formula & symmetry & theory & remark & result \\
\hline
Li$_3$PSe$_3$S & Cm, monoclinic & evGW@r2SCAN & - & calculated band-gap energy 4.3 eV \\
Sr$_2$Zn$_4$InGaGe$_2$ & Amm2, orthorhombic & PBEsol+D3(BJ) & doubtful: it includes the strain energy of another functional's geometry & heat of formation -0.4 eV atom⁻¹ \\